First-principles data

Crystal; Space group; Theory; Mixing energy relative to Co2HfSi2 and Co2NbSi2 in the I4/mmm structure [meV per atom]
Co4HfNbSi4; Cmmm; RPA@r2SCAN; -0.935